Computed values

Ni₂SrSi [No. 59] by WC -> density of states within about 0.4 eV of the Fermi energy 0.480 states/eV per atom
ordered In₀.₅Al₀.₅P₀.₅Sb₀.₅ [No. 8], neutral point defect V(Al) (site 3 of 4), 32-site supercell by HSE06 -> theoretical energy gap between occupied and unoccupied states 0.000 eV
GaInYN₃ [No. 4], (001) surface, 10.6 Å thin film by PBEsol -> valence band maximum below the vacuum level 3.7 eV
Co₃Si₂ [No. 164], (101̄0) surface, 9.7 Å thin film by HISS (remark: doubtful: it includes the strain energy of another functional's geometry) -> surface energy per unit area 3.4 J m-2
SrScHfPt2, (100) film, about 9 Å thick, with Ni for the outermost Pt by PBEsol -> density of states within about 0.2 eV of the Fermi energy 1.075 states/eV per atom, near-EF spin polarization 4.40 %, highest spin magnetic moment among all atomic sites 0.089 μ_B
GaAlRu₈TaZr₅ [No. 10] by PBEsol -> density of states within about 0.4 eV of the Fermi energy 0.282 states/eV per atom, highest zone-center phonon frequency of the computed cell 308.0 cm^-1, mixing energy relative to Zr₅TaRu₈Ga₂ and Zr₅TaRu₈Al₂ in the P2/m structure -0.294 meV/atom
Co6AlGe [P4/mmm], neutral Ge-on-Al antisite, 32-atom cell by r2SCAN -> density of states within about 0.4 eV of the Fermi energy 0.598 states/eV per atom, near-EF spin polarization -46.97 %, net magnetic moment of the simulation cell (spin only) 35.99 μ_B, highest spin magnetic moment among all atomic sites 1.893 μ_B
BiHgAs [No. 156], neutral point defect V(Hg), 27-site supercell by rVV10 -> density of states within about 0.4 eV of the Fermi energy 0.263 states/eV per atom
NbW3CN3 [Cm], Sb substituting for W (next to 1 C and 5 N), 1 in 9 by PET-OMAD-S (machine-learned potential) -> substitution energy E_sub 3.7 eV
Si3C2Ge [Pmn21], (110) surface, 8.9 Å film by HSE06 (remark: doubtful: it includes the strain energy of another functional's geometry) -> surface energy per unit area 1.8 J m-2
Cd₃CaO₂S₂ [No. 25] by HSE06 -> density 5.479 g/cm³, ⟨dNN⟩ 2.292 Å, a 3.840 Å, b-axis length 4.577 Å, cell parameter along the c axis 8.163 Å, mean shortest distance from Ca to any other atom 2.295 Å
AuPtSc [No. 107] by WC -> density of states within about 0.4 eV of the Fermi energy 0.475 states/eV per atom
Pt₉TiHf₂ [No. 123], neutral point defect V(Pt) (site 3 of 4), vs. pure elements, 24 atoms/cell by PET-MAD-S 1.6 (machine-learned potential) -> E_f 2.3 eV
Cu₂NiTi, film with its surfaces parallel to the (010) planes, ~8 Å thick, indexed on the ordered crystal's axes, outermost Cu replaced by Pt by PBEsol (remark: doubtful: the cells may differ in a second way, such as a distortion that only some of them made, so their differences needn't come from the stated change) -> density of states within about 0.2 eV of the Fermi energy 0.743 states/eV per atom
V₂Ni₃O₈ [No. 64], point defect Cu(Ni) (site 2 of 2), 1 in every 6 substituted by r²SCAN+rVV10 -> net magnetic moment of the simulation cell (spin only) 11 μ_B, highest spin magnetic moment among all atomic sites 1.639 μ_B
Pt3Pd2Ga [C2/m], (010) surface, 8.4 Å film by PET-MAD-S 1.6 (machine-learned potential) -> surface energy per unit area 1.9 J m-2
Co₃Mn₃Si₂ [No. 160], (112̄0) surface, 3.9 Å thin film by HSE06 (remark: doubtful: it includes the strain energy of another functional's geometry) -> surface energy per unit area 1.4 J m-2
MgCd2Cl6 [C2/m], sheet, 3 layers by HSEsol -> valence band maximum below the vacuum level 8.9 eV
Ni₂CoMgC [No. 123], neutral point defect V(Ni), 30-site supercell by HSE06 -> density of states within about 0.4 eV of the Fermi energy 0.289 states/eV per atom
RhAu2Zn3 [P4/mmm] by r²SCAN+SOC -> volume 15 Å3/atom
PdWP2 [P63/mmc], S substituting for P, 1 in 16 by PBEsol -> substitution energy E_sub 0.1 eV
Pd₂Pt₉Ti [No. 123], neutral point defect V(Pt) (site 1 of 4), 24-site supercell by r2SCAN -> average outward displacement of the defect's nearest neighbors -0.043 Å, largest atomic shift in the host crystal 0.066 Å
GaZn₂Nb [No. 123], neutral point defect V(Nb), vs. pure elements, 32 atoms/cell by r2SCAN -> E_f 1.6 eV
AlZrSr₂O₆ [No. 225], point defect Ti(Zr), 1 in every 4 substituted by HSE06 (remark: doubtful) -> net magnetic moment of the simulation cell (spin only) 4 μ_B